[ωB97M-V/SMD//B3LYP-D4] Ge-Si bond breaking by OH⁻(aq) in SiGe modeled as a GeH2(SiH3)-SiH3 cluster, no explicit water beyond the model, etchant concentration 1 mol·L⁻¹, direct mechanism, no adduct formed (remark: this method missed its lab check; the change with temperature is unreliable; with so few waters the barrier may be far off; ωB97M-V's barriers for Ge and SiGe are far above those from measured etch rates): Gibbs free energy of activation ΔG‡ at 80 °C for the greatest climb from the reactants or any previously reached minimum = 83.3 kJ mol⁻¹, log₁₀(k_TST/s⁻¹) per bond (80 °C, [etchant] = 1 M) = 0.5
[ωB97M-V/SMD//B3LYP-D4] aqueous reaction Si(NHSiH3)2(NH2)-NH2 + F⁻ + NH4⁺ (Si–N cleavage, silicon nitride cluster model), 1 M pre-complexed etchant, +3 explicit H2O, associative route (remark: this method missed its lab check; the change with temperature is unreliable; ωB97M-V's Si-N barriers are far below those from measured etch rates): Gibbs free energy of activation ΔG‡ at 80 °C for the greatest climb from the reactants or any previously reached minimum = 52.6 kJ mol⁻¹, log10 of the Eyring rate constant per bond (s⁻¹) at 80 °C and 1 M preassociated etchant = 5.1
[ωB97M-V/SMD//B3LYP-D4] aqueous-phase rupture of the Ti–N linkage in Ti(OH)3-NH2, a molecular model of surface-oxidised titanium nitride, by H2O2 whose O–O bond stays unbroken, 3 additional explicit waters, etchant concentration 1 mol/L, via initial coordination of the entering group to the metal (remark: this method missed its lab check; the change with temperature is unreliable; the metal has fewer neighbors than in many solids, so may react far more easily than its film; the metal may hold too few waters; ωB97M-V's barriers on metals are below measured ones): Gibbs free energy of activation ΔG‡ at 80 °C for the greatest climb from the reactants or any previously reached minimum = 40.8 kJ mol⁻¹, log₁₀(k_TST/s⁻¹) per bond (80 °C, [etchant] = 1 M) = 6.8
[ωB97M-V/SMD//B3LYP-D4] aqueous cleavage of the Zn-O bond of Zn(OH)(H2O)2-OZn(OH)(H2O)2 (a cluster model of an oxide of In, Ga, Zn or Sn, such as IGZO or ITO) by water (helped by NH3), hydrolysis reaction, 3 additional explicit waters, etchant concentration 1 mol/L (remark: this method missed its lab check; the change with temperature is unreliable; the metal has fewer neighbors than in many solids, so may react far more easily than its film; the metal may hold too few waters; ωB97M-V's barriers on metals are below measured ones; forms with a further bridge, which can be much lower, were left out): Δ‡G at 80 °C (greatest increase from the reactants or any preceding local minimum, counting those off the path) = 57.5 kJ mol⁻¹, log₁₀(k_TST/s⁻¹) per bond (80 °C, [etchant] = 1 M) = 4.4
[ωB97M-V/SMD//B3LYP-D4] the aqueous cleavage of the Si-N bond of Si(NH2)F2-N(SiH3)2 (a cluster model of silicon nitride) by water (helped by H3PO4), 3 further explicit waters, etchant at 1 mol/L, associative path (remark: this method missed its lab check; the change with temperature is unreliable; probably overstates the barrier, as another protonated group would leave first; another of the molecules may react from a side branch more easily; ωB97M-V's Si-N barriers are far below those from measured etch rates): Gibbs free energy of activation ΔG‡ at 80 °C for the greatest climb from the reactants or any previously reached minimum = 51.2 kJ mol⁻¹, log₁₀(k_TST/s⁻¹) per bond (80 °C, [etchant] = 1 M) = 5.3, Gibbs free energy of activation ΔG‡ at 160 °C for the greatest climb from the reactants or any previously reached minimum = 58.1 kJ mol⁻¹, log₁₀(k_TST/s⁻¹) per bond (160 °C, [etchant] = 1 M) = 5.9
[ωB97M-V/SMD//B3LYP-D4] aqueous oxidation of the Si-Ge bond of SiH2-Ge on an edge of a ten-atom cage cut from silicon and capped with H, as on a (100) face, with Si elsewhere (a cluster model of SiGe) by H2O2, 3 more waters included explicitly, 1 mol dm⁻³ etchant, oxidation proceeds stepwise (remark: this method missed its lab check; the change with temperature is unreliable; ωB97M-V's barriers for Ge and SiGe are far above those from measured etch rates): Gibbs free energy of activation ΔG‡ at 80 °C for the greatest climb from the reactants or any previously reached minimum = 128.2 kJ mol⁻¹, log₁₀(k_TST/s⁻¹) per bond (80 °C, [etchant] = 1 M) = -6.1
[ωB97M-V/SMD//B3LYP-D4] Si-O bond-breaking step in wet etching of SiO2 (modeled by the SiF3-OSi(OH)3 cluster) by liquid water, neat H₂O, associative path, 4 added explicit H₂O (remark: this method missed its lab check; the change with temperature is unreliable): Gibbs free energy of activation ΔG‡ at 80 °C for the greatest climb from the reactants or any previously reached minimum = 46.0 kJ mol⁻¹, common logarithm of the transition-state theory (TST) rate per bond per second in pure water at 80 °C = 6.1, Gibbs free energy of activation ΔG‡ at 160 °C for the greatest climb from the reactants or any previously reached minimum = 62.0 kJ mol⁻¹, common logarithm of the transition-state theory (TST) rate per bond per second in pure water at 160 °C = 5.5
[ωB97M-V/SMD//B3LYP-D4] Si–Si bond-breaking reaction of HF2⁻ with SiH3-SiH3, a cluster model for silicon, in water, 1 M etchant, 4 more waters treated explicitly, associative channel (remark: this method missed its lab check; the change with temperature is unreliable): Gibbs free energy of activation ΔG‡ at 80 °C for the greatest climb from the reactants or any previously reached minimum = 105.7 kJ mol⁻¹, log₁₀(k_TST/s⁻¹) per bond (80 °C, [etchant] = 1 M) = -2.8
[ωB97M-V/SMD//B3LYP-D4] Ge-Si bond breaking by OH⁻(aq) in SiGe modeled as a Ge(SiH3)(OH)2-SiH3 cluster, 1 M etchant, 6 more waters treated explicitly, associative channel (remark: this method missed its lab check; the change with temperature is unreliable; ωB97M-V's barriers for Ge and SiGe are far above those from measured etch rates): Gibbs free energy of activation ΔG‡ at 80 °C for the greatest climb from the reactants or any previously reached minimum = 80.1 kJ mol⁻¹, log₁₀(k_TST/s⁻¹) per bond (80 °C, [etchant] = 1 M) = 1.0
[ωB97M-V/SMD//B3LYP-D4] aqueous-phase rupture of the Zr–N linkage in ZrF3-NH2, a molecular model of surface-oxidised zirconium nitride, by H2O2 whose O–O bond stays unbroken, 3 additional explicit waters, etchant concentration 1 mol/L, via initial coordination of the entering group to the metal (remark: this method missed its lab check; the change with temperature is unreliable; the metal has fewer neighbors than in many solids, so may react far more easily than its film; the metal may hold too few waters; ωB97M-V's barriers on metals are below measured ones): Gibbs free energy of activation ΔG‡ at 80 °C for the greatest climb from the reactants or any previously reached minimum = 47.9 kJ mol⁻¹, log₁₀(k_TST/s⁻¹) per bond (80 °C, [etchant] = 1 M) = 5.8
[ωB97M-V/SMD//B3LYP-D4] Sc-O bond breaking by HF2⁻(aq) in Sc2O3 modeled as a ScCl2(H2O)-OSc(OH)2(H2O) cluster, 3 additional explicit waters, etchant concentration 1 mol/L, via initial coordination of the entering group to the metal (remark: this method missed its lab check; the change with temperature is unreliable; the metal has fewer neighbors than in many solids, so may react far more easily than its film; the metal may hold too few waters; ωB97M-V's barriers on metals are below measured ones; forms with a further bridge, which can be much lower, were left out): Gibbs free energy of activation ΔG‡ at 80 °C for the greatest climb from the reactants or any previously reached minimum = 55.6 kJ mol⁻¹, log₁₀(k_TST/s⁻¹) per bond (80 °C, [etchant] = 1 M) = 4.6
[ωB97M-V/SMD//B3LYP-D4] cleavage of the Ge–O bond by H2O2 (O–O bond retained) in water for the Ge(OGeH3)2(OH)-OGeH3 cluster model of GeO2, 1 M etchant, 3 more waters treated explicitly, associative channel (remark: this method missed its lab check; the change with temperature is unreliable): Gibbs free energy of activation ΔG‡ at 80 °C for the greatest climb from the reactants or any previously reached minimum = 82.8 kJ mol⁻¹, log₁₀(k_TST/s⁻¹) per bond (80 °C, [etchant] = 1 M) = 0.6